{"formula": "ordered HfS₀.₅Se₀.₅Te", "sg": "P3m1, trigonal", "xc": "r2SCAN+rVV10", "single-crystal elastic constant C44 [GPa]": 10.75, "VRH Poisson's ratio": 0.219}
{"formula": "Cs3Ga3SbAs2H3", "sg": "R3", "xc": "PBEsol", "remark": "doubtful", "low-frequency dielectric constant": 12.8}
{"formula": "AuRhNb₆", "sg": "Pm3̄, cubic", "xc": "HSE03", "VRH Poisson's ratio": 0.317, "speed of sound (longitudinal, polycrystalline) [km s⁻¹]": 5.621, "transverse wave speed cT in a polycrystalline solid [km s⁻¹]": 2.909, "Debye temperature from elastic constants [K]": 375.5}
{"formula": "Al₄GaInP₆", "sg": "P3m1, trigonal", "xc": "HLE17", "effective mass of electrons [m₀]": 0.22}